Compound	Symmetry	Case	Method	Result	observed
GaIn₅P₅As	P3m1, no. 156	-	GGA-PBEsol	lowest q = 0 optical phonon frequency ν_opt (minus sign if imaginary) 31.94 cm⁻¹	-
rutile MgF₂	-	under +1.5% shear between [001] and [110]	PET-MAD-S 1.6 (machine-learned potential)	κ_l,avg (300 K) 21.92 W/mK; in-plane (⊥ c) lattice thermal conductivity at 300 K 18.17 W/mK; c-axis component of the lattice thermal conductivity tensor at 300 K 29.43 W/mK; mean κ_lat of the monoisotopic crystal at T = 300 K 22.27 W/mK	unstrained MgF2 (P42/mnm): thermal conductivity 15 W/(m K) (293 K), thermal conductivity 21 W/(m K) (single crystal, in the basal plane), thermal conductivity 0.21 W/(cm K) (single crystal, along c, at 273 or 293 K)